DFT results

Calculations on neutral Sr<sub>i</sub> in tetragonal GeO<sub>4</sub>Sr<sub>2</sub> (space group I4/mmm, No. 139) (supercell size: 35 atoms, reference: pure elements) with DFT-PBEsol yield a defect formation enthalpy ΔH<sub>f</sub> of 4.89 eV.
Calculations on neutral Zr<sub>Ti</sub> (site 2 of 3) in monoclinic N<sub>6</sub>NbTi<sub>3</sub>Zr<sub>2</sub> (space group Pm, No. 6) (supercell size: 24 atoms, reference: pure elements) with DFT-PBEsol yield a defect formation enthalpy ΔH<sub>f</sub> of 0.16 eV.
With DFT (LDA), we obtain for neutral V<sub>Te</sub> (site 2 of 5) in monoclinic ordered Cd<sub>0.2</sub>Hg<sub>0.6</sub>Zn<sub>0.2</sub>Te (space group Cm, No. 8) (supercell size: 30 atoms, reference: pure elements) (remark: doubtful: it includes the strain energy of another functional's geometry) a defect formation enthalpy ΔH<sub>f</sub> of 3.05 eV.
Calculations on neutral V<sub>Ca</sub> (5-fold site) in orthorhombic Ca<sub>5</sub>F<sub>2</sub>N<sub>4</sub>Ta (space group Amm2, No. 38) (supercell size: 36 atoms, reference: pure elements) with MS-PBEl (remark: doubtful: it includes the strain energy of another functional's geometry) yield a defect formation enthalpy ΔH<sub>f</sub> of -1.20 eV.
Calculations on neutral C<sub>i</sub> in tetragonal GeNiZr<sub>4</sub> (space group I422, No. 97) (supercell size: 24 atoms, reference: pure elements) with DFT-PBEsol yield a defect formation enthalpy ΔH<sub>f</sub> of -0.20 eV.
With hybrid DFT (HSE06), we obtain for neutral Ru<sub>Mo</sub> (site 2 of 2) in trigonal Mo<sub>2</sub>N<sub>4</sub>NbRu (space group P3m1, No. 156) (supercell size: 32 atoms, reference: pure elements) (remark: doubtful: it includes the strain energy of another functional's geometry) a defect formation enthalpy ΔH<sub>f</sub> of 2.12 eV.
With OFR2, we obtain for neutral Ta<sub>W</sub> in tetragonal AlTa<sub>2</sub>W (space group P4/mmm, No. 123) (supercell size: 32 atoms, reference: pure elements) (remark: doubtful: it includes the strain energy of another functional's geometry) a defect formation enthalpy ΔH<sub>f</sub> of -0.06 eV.
With DFT (r2SCAN), we obtain for neutral Ta<sub>Al</sub> (next to 6 Al and 6 Ta) in hexagonal AlCTaTi (space group P-6m2, No. 187) (supercell size: 32 atoms, reference: pure elements) a defect formation enthalpy ΔH<sub>f</sub> of 1.39 eV.
With r2SCAN+SOC, we obtain for neutral V<sub>Mg</sub> in trigonal CuMg<sub>3</sub>PtY<sub>3</sub>Zn (space group P3, No. 143) (supercell size: 27 atoms, reference: pure elements) (remark: doubtful: it includes the strain energy of another functional's geometry) a defect formation enthalpy ΔH<sub>f</sub> of 1.67 eV.
Calculations on a neutral In vacancy (10-fold site) in Sr2In3 (space group Fdd2) (30-atom cell, In-rich) with optB88-vdW (remark: doubtful: it includes the strain energy of another functional's geometry) yield a defect formation enthalpy ΔH<sub>f</sub> of 0.96 eV.
With PET-MAD-S 1.6 (machine-learned potential), we obtain for a neutral Te vacancy in IrPd2Te6 (space group P-31m) (27-atom cell, from the pure elements) a defect formation enthalpy ΔH<sub>f</sub> of 1.73 eV.
With N12, we obtain for neutral V<sub>Al</sub> in rhombohedral AlC<sub>2</sub>KO<sub>6</sub> (space group R-3, No. 148) (supercell size: 40 atoms, reference: pure elements) a defect formation enthalpy ΔH<sub>f</sub> of 12.29 eV.